DFT-r2SCAN run on In2AlN3 (space group I-4m2), +1.5% biaxial strain in the (001) plane finished: E_strained − E_unstrained = 3.196 meV/atom, average in-plane stress (tensile positive) = 2.556 GPa
DFT-PBEsol run on La₂Pt₂Hg (space group Immm) finished: mass density = 12.42 g cm⁻³, average distance from each atom to its closest neighbor = 2.846 Å, a = 4.720 Å, cell parameter along the b axis = 5.935 Å, c-axis length = 8.288 Å, average of the 4 shortest interatomic distances from the Hg site = 2.856 Å